Computed values

When LaIn2S4 (Cmmm) is calculated with r2SCAN, the average nearest-neighbor distance around La (CN = 6) is 2.852 Å.